Simulation summary

formula & system & theory & lowest optical phonon at the zone centre (negative if imaginary) [cm⁻¹] \\
\hline
litharge-type OSn & biaxial ε$_{∥}$ = +1%, (001) plane & DFT (LDA) & 111.8 \\
hexagonal B$_{2}$Ti & biaxial ε$_{∥}$ = -3%, (11$\bar{2}$0) plane & DFT-PBEsol & 543.5 \\